With ωB97X-D3(BJ), we obtain for an intermediate of the gas-phase ligand exchange Rh(cod)Cp + Al(CH3)3 → Rh(CH3)(cod) + Al(CH3)2Cp (singlet, with both the old and the new bonds; cod: 1,5-cyclooctadiene) a Al-C distance (bond that the reaction forms) of 2.16 Å and a Al-C Mayer bond order (bond that the reaction forms) of 0.73.

With ωB97X-D3(BJ), we obtain for RhCl₃ + Al(CH₃)₃ → Rh(CH₃)Cl₂ + Al(CH₃)₂Cl (gas-phase ligand exchange) a Al-C distance (reacting bond in the second reactant) of 1.96 Å, a Al-C Mayer bond order (reacting bond in the second reactant) of 1.05 and a Hirshfeld charge on the Al in the second reactant of 0.59 e.

With ωB97X-D3(BJ), we obtain for the transition state of the gas-phase ligand exchange Ni(CH2CHCH2)Cp + Al(CH3)3 → Ni(CH2CHCH2)(CH3) + Al(CH3)2Cp (singlet PES, step 1/2) a Al-C distance (bond that the reaction forms) of 2.32 Å and a Al-C Mayer bond order (bond that the reaction forms) of 0.47.

Calculations on gaseous AlMe2(StBu) (name: (tert-butanethiolato)dimethylaluminium) with ωB97X-D3(BJ) yield a Al-C distance (center to ligand) of 1.952 Å, a Al-S distance of 2.178 Å, a C-Al-C angle of 121 degrees, a smallest C-Al-S angle of 113 degrees and a largest C-Al-S angle of 126 degrees.

Calculations on an intermediate species in the vapor-phase ligand exchange of Al(CH₃)₃ with AlI₃ producing Al(CH₃)₂I and Al(CH₃)I₂ (S = 0, new bonds formed and old bonds not yet broken) with ωB97X-D3(BJ) yield a Al-C distance (bond that the reaction forms) of 2.05 Å and a Al-C Mayer bond order (bond that the reaction forms) of 0.78.

With ωB97X-D3(BJ), we obtain for the AlH(CH₃)₂ + HCl → AlH(CH₃)Cl + CH₄ protolysis transition state in the gas phase (singlet PES) a Al-C distance (breaking bond) of 2.04 Å, a Al-C Mayer bond order (breaking bond) of 0.83, a H-Cl distance (breaking bond) of 1.41 Å, a H-Cl Mayer bond order (breaking bond) of 0.67, a Al-Cl distance (forming bond) of 2.49 Å and a Al-Cl Mayer bond order (forming bond) of 0.43.

Calculations on an intermediate of the gas-phase ligand exchange IrCp(CO)2 + AlCl3 → IrCl(CO)2 + AlCpCl2 (S = 0, new bonds formed and old bonds not yet broken) with ωB97X-D3(BJ) yield a Al-C distance (bond that the reaction forms) of 2.03 Å and a Al-C Mayer bond order (bond that the reaction forms) of 0.95.

With ωB97X-D3(BJ), we obtain for gaseous AlMe2(SiH3)⁻ (doublet, anion of: dimethyl(silyl)aluminium) a Al-C distance (center to ligand) of 2.013 Å, a Al-Si distance of 2.486 Å, a C-Al-C angle of 111 degrees and a C-Al-Si angle of 110 degrees.